| compound | symmetry | theory | result |
|---|---|---|---|
| Mn3Ni12Si | P4/mmm | DFT-r2SCAN | average Bader charge of Mn 0.68 e; average Bader charge of Ni -0.21 e; average Bader charge of Si 0.42 e |
| B2CaS6Sn | R-3 | r2SCAN shifted to the HSE06 gap | computed absorption edge offset above E_g 0.24 eV; E_onset (direct absorption, α = 10/μm) 2.61 eV; direct absorption coefficient at 589 nm 1.4 per μm; ideal solar cell efficiency for a 0.5 μm thick absorber with direct absorption only 17.7 % |
| NbO4Sb | Cm | DFT-r2SCAN | formation energy from the elements -2.2 eV/atom |
| Al2Au3Mg2 | C2/m | DFT-r2SCAN | Au–Al nearest-neighbor distance 2.50 Å; Mg–Au nearest-neighbor distance 2.79 Å |
| Tl3Ba2USe6 | C2/m | r2SCAN+rVV10 | spacing between the uppermost valence band and the next one of like spin 0.00 eV |
| LaNi2Zn | R-3m | DFT-r2SCAN | ρλ product along the least favorable axis 25.1 ×10⁻¹⁶ Ω m² |
| CdPt2Si | Pmmn | DFT-r2SCAN | unscreened intraband plasma energy 6.15 eV; smallest principal Drude plasma energy ħω_p 5.01 eV; lowest plasmon energy 17.62 eV; plasmonic FOM (−Re ε/Im ε) at 633 nm 0.11; α_s (opaque sample) 39 %; luminous transmittance of a 10 nm thick film 29 % |
| As2BaO8Ti | P-3 | DFT-r2SCAN | elastic constant C11 94.1 GPa; elastic constant C12 8.0 GPa; elastic constant C13 32.1 GPa; elastic constant C33 68.3 GPa; elastic constant C44 34.8 GPa; elastic constant C14 2.6 GPa |
| KIF4 | I4/mcm | r2SCAN + spin-orbit coupling | valence-band spin splitting 0.00 meV; spin-splitting coefficient α_VB 0.00 eV Å; conduction band spin-splitting energy 0.00 meV; conduction band spin splitting parameter α_c 0.00 eV Å |
| Eu3Ga2P4 | C2/c | DFT-r2SCAN | α_s (opaque sample) 68 %; luminous transmittance of a 10 nm thick film 52 %; width of the photon-energy range with hyperbolic dispersion 0.00 eV; ⟨ε_2^inter⟩ (800–2500 nm) 8.0 |
| Ag2Ca2Sn | C2/c | DFT-r2SCAN | width of the photon-energy range with hyperbolic dispersion 0.00 eV; ⟨ε_2^inter⟩ (800–2500 nm) 39 |
| Nb2Te3 | C2/m | r2SCAN+rVV10 | G-modulus 33.6 GPa; Young's modulus E 84.0 GPa; Poisson ratio 0.25; density ρ 7.62 g/cm³; modulus of hydrostatic compression 46.7 GPa; A^U 2.0 |